Computed values

Within r²SCAN, O diffusion along the Σ3 (112)[1-10] symmetric tilt grain boundary in bcc Ta (remark: this method missed its lab check) is found to have a migration barrier of the interstitial O (along [1-10]) of 1.49 eV and a migration barrier of the interstitial O (along [11-1]) of 1.46 eV.